A Ti dopant on a Hf site in monoclinic HfO2 (P2_1/c) (total spin moment of 1 μB in the +1 charge state and 0 μB in the 0 charge state) was studied in hybrid DFT (HSE06) (remark: such values missed their lab check), where its ħΩ (charge +1, +1/0 configuration coordinate) equals 30 meV, its relaxation energy in charge state 0, from the equilibrium geometry of charge state +1 equals 1.30 eV, its SHR in charge state 0, from the geometry of charge state +1 equals 34, its ħΩ (charge 0, +1/0 configuration coordinate) equals 33 meV and its PL band width W(0 K) for electron capture by the +1 state equals 0.56 eV.